Simulation summary

the reaction Si2H6* → 2 SiH3* on Mo(110) precovered with 2.3 (Cp) per nm², 1.75 nm² cell by optB88-vdW//rev-vdW-DF2 (remark: the same calculation in rev-vdW-DF2 missed its lab check on clean surfaces' barriers; the path may rise further; any barrier to entering the layer is left out; only an estimate, as no saddle converged) -> Ea,app (from the gas-phase reactant) -0.47 eV
(CH3)3CNH2(ads) → CH3C(CH2)(CH3)NH2(ads) + H(ads) on Rh(111) with 1.3 nm⁻² of preadsorbed hexafluoroacetylacetonate, 1.57 nm² cell, hfac: hexafluoroacetylacetonate by optB88-vdW//rev-vdW-DF2 (remark: the same calculation in rev-vdW-DF2 missed its lab check on clean surfaces' barriers; any barrier to entering the layer is left out) -> Ea,app (from the gas-phase reactant) -1.24 eV